Crystal & Symmetry & Functional & Result & lab value \\
\hline
Tl$_2$Cu$_2$SnS$_4$ & Ibam, No. 72 & r²SCAN+rVV10 & D$_{calc}$ 6.46 g cm⁻³; formation energy ΔE$_{cp}$ relative to the most competing phases 31 meV/atom; cohesive energy 3.61 eV atom⁻¹ & - \\
dilithium metasilicate (Li$_2$SiO$_3$) & P3$_1$, No. 144 & DFT-r2SCAN & D$_{calc}$ 2.55 g cm⁻³; formation energy ΔE$_{cp}$ relative to the most competing phases 38 meV/atom; cohesive energy 5.42 eV atom⁻¹ & Li2SiO3 (Cmc21): density = 2.52 g/cm³ \\
Mg$_2$CdSb$_2$ & Cm, No. 8 & r²SCAN+rVV10 & D$_{calc}$ 5.10 g cm⁻³; formation energy ΔE$_{cp}$ relative to the most competing phases 40 meV/atom; cohesive energy 2.42 eV atom⁻¹; DOS at the Fermi level 0.03 per eV per atom & - \\
BiMnNbO$_6$ & P312, No. 149 & DFT-r2SCAN & D$_{calc}$ 6.65 g cm⁻³; formation energy ΔE$_{cp}$ relative to the most competing phases 22 meV/atom; cohesive energy 5.40 eV atom⁻¹ & - \\
Zr$_2$TiCl$_6$ & Cm, No. 8 & r²SCAN+rVV10 & D$_{calc}$ 3.94 g cm⁻³; formation energy ΔE$_{cp}$ relative to the most competing phases 9 meV/atom; cohesive energy 4.72 eV atom⁻¹ & - \\
Mg$_4$Rh$_7$As$_6$ & Im$\bar{3}$m, No. 229 & DFT-r2SCAN & D$_{calc}$ 7.96 g cm⁻³; formation energy ΔE$_{cp}$ relative to the most competing phases -72 meV/atom; cohesive energy 4.36 eV atom⁻¹; DOS at the Fermi level 0.33 per eV per atom & - \\
YCo$_2$Ga$_3$ & P6/mmm, No. 191 & DFT-r2SCAN & D$_{calc}$ 7.44 g cm⁻³; formation energy ΔE$_{cp}$ relative to the most competing phases 51 meV/atom; cohesive energy 4.09 eV atom⁻¹; DOS at the Fermi level 0.44 per eV per atom & - \\
Na$_2$Al$_2$O(BO$_3$)$_2$ & P$\bar{3}$, No. 147 & r²SCAN+rVV10 & D$_{calc}$ 2.21 g cm⁻³; cohesive energy 5.99 eV atom⁻¹ & Na2Al2O(BO3)2 (trigonal, P-31c): density = 2.532 g/cm³ (powder, calculated from X-ray cell, X-ray Rietveld refinement) \\